(Ga2O3)0.887(HfO2)0.113 glass by r²SCAN with HSE06's shift (remark: a learned potential made the glass) → optical constant n at 633 nm 1.910
amorphous Zr51Al37La12 oxide by r²SCAN+rVV10 (remark: a learned potential made the glass) → density 4.84 g/cm³
Ge6As19Se75 glass by r²SCAN+rVV10 (remark: a learned potential made the glass; this method failed its lab check; its conductivities tend to be low) → Allen-Feldman thermal conductivity at 100 K 0.130 W m⁻¹ K⁻¹, Allen-Feldman thermal conductivity at 150 K 0.138 W m⁻¹ K⁻¹, Allen-Feldman thermal conductivity at 200 K 0.141 W m⁻¹ K⁻¹, Allen-Feldman thermal conductivity at 250 K 0.142 W m⁻¹ K⁻¹, Allen-Feldman thermal conductivity at 400 K 0.144 W m⁻¹ K⁻¹, Allen-Feldman thermal conductivity at 500 K 0.145 W m⁻¹ K⁻¹
Mo56Ni32Nb12 glass by r2SCAN (remark: a learned potential made the glass; this method failed its lab check) → thermal conductivity at 100 K 2.74 W m⁻¹ K⁻¹, thermal conductivity at 150 K 3.92 W m⁻¹ K⁻¹, thermal conductivity at 200 K 5.03 W m⁻¹ K⁻¹, thermal conductivity at 250 K 6.13 W m⁻¹ K⁻¹, thermal conductivity at 400 K 9.44 W m⁻¹ K⁻¹, thermal conductivity at 500 K 11.7 W m⁻¹ K⁻¹